First-principles data

r2SCAN+rVV10 predicts that hexafluoroacetylacetone (enol) adsorbed on bare θ-TaN(0001), ending in Ta (intact molecule, surface coverage 1.12 nm^-2) (remark: the surface is metastable, as it has a lower form; at best metastable, as a reacted form is lower in r2SCAN+rVV10) has a shortest adsorbate–surface C–Ta distance of 2.15 Å, a shortest adsorbate–surface O–Ta distance of 2.11 Å, a largest change in C–O bond distance upon adsorption of 0.226 Å, a largest adsorption-induced change in C-C bond length of 0.127 Å and a largest change in O–H bond distance upon adsorption of -0.033 Å.
r2SCAN+rVV10 predicts that Hf(NMe2)4 adsorbed on bare Ta(110) (coverage 0.81 per nm², intact) has a shortest adsorbate–surface C–Ta distance of 2.83 Å, a shortest adsorbate–surface N–Ta distance of 2.27 Å, a largest change in Hf–N bond distance upon adsorption of 0.142 Å, a largest change in C–N bond distance upon adsorption of 0.032 Å and a largest change in C–H bond distance upon adsorption of 0.019 Å.